monoclinic HfO2 [P21/c], Mg on Hf's site next to Si on Hf's site, charge -1, spin 1/2, about C1 symmetry, nucleus: O with 1 O at 2.08 Å and 3 Hf at 2.09 to 2.15 Å, 2.08 Å from the atom with the most spin
functional: r2SCAN on HSE06 geometries
remark: this charge is never the stable one
quadrupole coupling eQVzz/h of ¹⁷O: -5.56 MHz
net spin on the atom (in its Voronoi cell): 0.435 electrons

monoclinic ZrO2 [P21/c, #14], N–Sc complex (N(O)–Sc(Zr)), charge +1, spin 1/2, on the O site with 3 Zr at a mean 2.09 Å, about C1 symmetry, nucleus: O with 2 Zr at 2.03 to 2.12 Å and 1 Sc at 2.12 Å, 2.65 Å from the atom with the most spin
functional: r2SCAN on HSE06 geometries
quadrupole coupling eQVzz/h of ¹⁷O: 0.18 MHz
net spin on the atom (in its Voronoi cell): 0.025 electrons